DFT results

* single Re atom on a pristine 2D GaS sheet, one monolayer thick and freestanding: rev-vdW-DF2 on r2SCAN+rVV10 geometries (remark: not checked against measurements; may not be converged; a trap on the path costs more to leave; the highest hop lies on one face, not in the crossing) barrier to pass through the sheet from where it lands 0.09 eV
* isolated B atom on suspended pristine monolayer h-BN: HSE06-D3(BJ) on r2SCAN+rVV10 geometries (remark: r2SCAN+rVV10 missed the one such barrier measured; bonds of the sheet break open; the atom probably desorbs more easily than it passes; changing places with one of the sheet's atoms may be far easier; partly strain, at r2SCAN+rVV10's lattice constant) barrier to pass through the sheet from where it lands 2.05 eV
* one Mn atom on free-standing graphene with a six-atom hole (one ring) whose 6 rim atoms each carry one F: RPBE on r2SCAN+rVV10 geometries (remark: not checked against measurements; the top is a crossing of two electronic states; a trap on the path costs more to leave) barrier to pass through the sheet from where it lands 1.31 eV
* single Pb atom on free-standing graphene with a six-atom vacancy (one ring removed) whose 6 edge atoms are substituted by O: r2SCAN+rVV10 (remark: not checked against measurements; the atom falls into the opening, which then holds it; a hop in from further out wasn't calculated; leaving the opening costs more) barrier to pass through the sheet from where it lands 0.00 eV